## (100) Sc2Ru3In surface [Cmmm], 6.6 Å thick film
HSE06 hybrid DFT results
N(E) within ~0.2 eV of E_F: 0.514 states/eV per atom

## CoRhPtAl4 [C2/m]
SevenNet-l3i5 (machine-learned potential) results
mixing energy relative to Co2PtAl4 and Rh2PtAl4 in the R-3m structure: -0.475 meV per atom